| formula | symmetry | functional | remark | bulk modulus [GPa] | experimental value |
|---|---|---|---|---|---|
| ordered BeS<sub>0.8</sub>Te<sub>0.2</sub> | I-4m2, No. 119 | DFT (PBEsol) | - | 87 | - |
| CdNb<sub>2</sub>O<sub>6</sub> | C2/m, No. 12 | DFT (PBEsol) | - | 112 | - |
| Au | R-3m, No. 166 | DFT (PBEsol) | - | 174 | Au (fcc, Fm-3m): bulk modulus 166 GPa |
| HfCdZn4 | P4/mmm | PET-MAD-S 1.6 (machine-learned potential) | - | 85 | - |
| Y2Sc2InN5 | Immm | DFT (PBEsol) | - | 184 | - |
| Ti2V3S4Se6 | P3m1 | rVV10 | - | 39 | - |
| CuAgCdGeS<sub>2</sub>Te<sub>2</sub> | P1, No. 1 | DFT (PBEsol) | - | 58 | - |
| MgCdCu | P4/nmm | DFT (PBEsol) | - | 67 | - |
| Y<sub>2</sub>WN<sub>4</sub> | Fddd, No. 70 | PET-MAD-S 1.6+D3(BJ) (machine-learned potential) | - | 146 | - |
| NaLi<sub>2</sub>AcP<sub>2</sub> | P-3m1, No. 164 | DFT-LDA | - | 57 | - |
| ScIr2In | Fm-3m | DFT-LDA | - | 211 | - |
| K2NbRuO6 | Fm-3m | DFT (PBEsol) | - | 192 | - |
| ZrMo3B4 | Pmm2 | PET-OMat-S (machine-learned potential) | - | 250 | - |
| Cs<sub>2</sub>KAl<sub>3</sub>Bi<sub>3</sub>H<sub>3</sub> | R3, No. 146 | DFT (PBEsol) | - | 24 | - |
| MgInZr<sub>8</sub>Cu<sub>2</sub> | I4/mmm, No. 139 | PET-OMat-S (machine-learned potential) | - | 81 | - |
| ordered Hf<sub>0.5</sub>Zr<sub>0.5</sub>VGe | I4mm, No. 107 | HISS | - | 172 | - |
| ordered Sn<sub>1.5</sub>GeSi<sub>0.5</sub>N<sub>4</sub> | R3m, No. 160 | DFT (PBEsol) | - | 211 | - |
| BaAg<sub>2</sub>Ga<sub>2</sub> | I4/mmm, No. 139 | SevenNet-l3i5 (machine-learned potential) | doubtful: it relaxed to a cell whose proportions differ from the given one's by over 8% | 50 | - |
| MgRuRhSi | F-43m, No. 216 | DFT (PBEsol) | - | 208 | - |
| MgSiAs2 | Pna21 | MACE-MPA-0 (machine-learned potential) | - | 66 | - |
| LaSc<sub>2</sub>H<sub>3</sub>At<sub>6</sub> | Cm, No. 8 | rVV10 | - | 29 | - |
| ScTiP<sub>2</sub> | R-3m, No. 166 | MACE-MPA-0 (machine-learned potential) | - | 122 | - |
| ordered Zn<sub>0.4</sub>Cd<sub>0.6</sub>S<sub>0.4</sub>Te<sub>0.6</sub> | Imm2, No. 44 | DFT (PBEsol) | - | 51 | - |
| SrLaIr | Cmcm, No. 63 | MACE-MPA-0 (machine-learned potential) | - | 42 | - |